{"compound": "gas-phase abstraction Pt(CH3)2(cod) + OH → Pt(CH2)(CH3)(cod) + H2O", "system": "cod: 1,5-cyclooctadiene", "method": "PBE0-D3(BJ)//ωB97X-D3(BJ)", "remark": "the same calculation in ωB97M-V missed its lab check on transition metals' reaction enthalpies", "enthalpy change of the reaction at 298 K [kJ mol⁻¹]": -87.7}
{"compound": "gas-phase reaction OsCp2 + HF → OsCpF + CpH", "method": "CCSD(T)//PBE0-D3(BJ)", "remark": "not checked against measurements", "reaction enthalpy ΔHr at T = 298 K [kJ mol⁻¹]": 252.3}
{"compound": "gas-phase reaction SiH3OH → SiH2O + H2", "method": "optB88-vdW//PBE0-D3(BJ)", "remark": "not checked against measurements", "reaction enthalpy ΔrH at T = 298 K [kJ mol⁻¹]": 157.8}
{"compound": "gas-phase conversion of BBr₃ to BBr₂SiH₃ via silylation by Si₂H₆ with release of SiH₃Br", "method": "r2SCAN-D4//ωB97X-D3(BJ)", "remark": "not checked against measurements", "enthalpy change of the reaction at 298 K [kJ mol⁻¹]": -4.7}
{"compound": "gas-phase reaction RuF4 → RuF3 + F", "method": "ωB97M-V//PBE0-D3(BJ)", "remark": "not checked against measurements", "reaction enthalpy ΔrH at T = 298 K [kJ mol⁻¹]": 323.5}
{"compound": "the gas-phase reaction cyclo[C(C(CH2)(CH3))CHCHC(CH3)CHCH] → cyclo[C(C(CH2)(CH3))CHCHC(CH2)CHCH] + H", "method": "ωB97M(2)//PBE0-D3(BJ)", "remark": "not checked against measurements", "reaction enthalpy ΔrH at T = 298 K [kJ mol⁻¹]": 376.2}
{"compound": "the gas-phase reaction Ga(NEt2)3 → GaH(NEt2)2 + EtN=CHMe", "method": "PBE0-D3(BJ)", "remark": "not checked against measurements", "reaction enthalpy ΔHr at T = 298 K [kJ mol⁻¹]": 97.5, "reaction entropy change at 298 K, 1 bar [J/(mol K)]": 196}
{"compound": "the gas-phase protolysis In(CH3)3 + HI → In(CH3)2I + CH4", "method": "PBE0-D3(BJ)//ωB97X-D3(BJ)", "enthalpy change of the reaction at 298 K [kJ mol⁻¹]": -188.7}